Calculated properties

HSE06 run on monoclinic hafnium oxide in P2_1/c, tin at the hafnium position, q = +1, S = 1/2, approximately C1 symmetry finished: total hafnium spin population = -0.03 electrons, total oxygen spin population = 1.04 electrons, total tin spin population = -0.01 electrons
DD-PBE0 on HSE06 geometries run on hafnium silicate in I4_1/amd, oxygen monovacancy, -3 charge state, S = 1/2, symmetry close to Cs (remark: the state is in doubt) finished: total hafnium spin population = 0.48 electrons, total oxygen spin population = 0.29 electrons, total silicon spin population = 0.24 electrons
DD-PBE0 on HSE06 geometries run on HfZrO4 in Pc, vacancy of O next to a vacancy of O, polar orthorhombic phase, Hf and Zr in alternate (001) planes, charge -1, spin 1/2, on the O site with 2 Hf and 2 Zr at a mean 2.19 Å and the O site with 2 Hf and 2 Zr at a mean 2.19 Å, about C1 symmetry (remark: this charge is never the stable one) finished: total hafnium spin population = 0.23 electrons, total oxygen spin population = 0.26 electrons, total zirconium spin population = 0.51 electrons